First-principles data

When Na3Sr2EuBiSb2 (space group Amm2) is calculated with r2SCAN+rVV10, the Eu-site μ_spin magnitude (incl. SOC) is 6.93 μ_B and the net spin moment with SOC is 6.98 μB per formula unit.